At the r2SCAN level, CdBr3 (C2) (remark: doubtful: it relaxed to a cell whose proportions differ from the given one's by over 8%) shows a bulk elastic modulus of 6 GPa.